Computed values

PBE+D4 predicts that Ga2SeS (P-6m2) has an energy of formation of -0.67 eV per atom. r2SCAN gives ordered Sn0.25Si0.25Ge0.5 (P31m) (remark: doubtful: it includes the strain energy of another functional's geometry) an energy of formation of 0.10 eV per atom. PBE+D3 gives ordered Ga1.5Al0.5NAs (Cmm2) a volume of 16.6 Å³ per atom. LDA gives a two-dimensional crystal of ordered W0.5Mo0.5Se1.5Te0.5 (remark: doubtful) an ionization potential of 5.58 eV. HSE06@PBE predicts that a two-dimensional crystal of WTe2 has a computed band gap of 1.43 eV. r2SCAN predicts that PdPtSi2 (Pmn21) has a longest distance from Pd to its first shell of neighbours of 2.924 Å. LAK gives ordered Zr0.2Ti0.8N (R-3m) ((10-10)-plane biaxial strain: +1.6%) a computed band gap of 0.00 eV. PBEsol gives Rh4CuCoO8 (F-43m) an energy of formation of -0.74 eV per atom.